Calculated properties

crystal  case  method  d(Ge–O) of the new bond in the product [angstrom]  d(Ge–H) of the new bond in the product [angstrom]
Ge(100)-(2×1), with one SH and one H on each dimer, and every SH on the same side of the row  etch step (*Ge)2(*GeH)Ge(SH) + H2O(g) + H2O(g) → (*Ge)(*GeH)Ge(OH)(SH) + *GeH + H2O(g) (H2O breaking the Ge-Ge back bond, with a second H2O as the proton's relay), at a site where one Ge atom starts bonded to S at 2.26, Ge at 2.45, Ge at 2.46, Ge at 2.50 Å, 1.28 nm² cell  r2SCAN+rVV10  1.80  1.53